Calculated properties

SnSi6CGe6 [#8]
functional: DFT (r2SCAN)
enthalpy of formation: 0.16 eV/atom

PdNi2Si2 [I4/mmm]
functional: SevenNet-0 (machine-learned potential)
remark: without LO-TO splitting
highest Γ-point phonon frequency: 524 cm⁻¹

Cr3Fe [#63], -1.6% (001) biaxial strain
functional: DFT (r2SCAN)
volume per atom: 11.1 Å³/atom

Ta2Mn3Au [#194]
functional: hybrid DFT (HSE06)
volume per atom: 14.0 Å³/atom

Li2YAsO4 [#10]
functional: SCAN+rVV10
remark: doubtful
electron effective mass: 0.58 mₑ

RbYbSe2 [R-3m], +1% biaxial strain in the (0001) plane
functional: DFT (r2SCAN)
remark: 4f levels left out
theoretical minimum direct band gap: 3.231 eV

BaSrAg2BiSb [#44]
functional: SevenNet-0 (machine-learned potential)
bulk modulus B: 36 GPa

ScCu3AlO6 [#160]
functional: DFT (PBEsol)
enthalpy of formation: -1.71 eV/atom

Mg6BiSbN [#216], +2% (001) biaxial strain
functional: PET-OMat-S (machine-learned potential)
volume per atom: 20.6 Å³/atom

SrHg2InBi [#12]
functional: MACE-MPA-0 (machine-learned potential)
enthalpy of formation: -0.35 eV/atom

MgTa5O12 [#5]
functional: r2SCAN+D3(BJ)-ATM
remark: doubtful: a missing or small moment may come from starting with too little spin, or none
theoretical band gap: 0.00 eV

Li2CaAg2As2 [R-3m], +0.75% uniaxial strain along [0001]
functional: DFT (r2SCAN)
a-axis length: 4.443 Å
unit-cell edge length c: 23.24 Å
density ρ: 5.260 g/cm3
average distance from each atom to its closest neighbor: 2.693 Å
shortest bond length from Ag to its first coordination sphere: 2.597 Å
longest center-to-vertex distance in the Ag coordination polyhedron: 2.737 Å

Pd2Si5GeP4 [P1], -1.5% uniaxial strain along [010]
functional: PBEsol0
theoretical minimum direct band gap: 1.878 eV

Ba2CuFeO3S [#129], -2.4% (100) biaxial strain
functional: MACE-MPA-0 (machine-learned potential)
volume per atom: 16.5 Å³/atom

RaAg2SiSe4 [#23]
functional: DFT (PBEsol)
volume per atom: 26.2 Å³/atom

LaCrO4 [I41/a], on the lattice of LaMoO4
functional: DFT (r2SCAN)
net spin moment: 0.17 μB/atom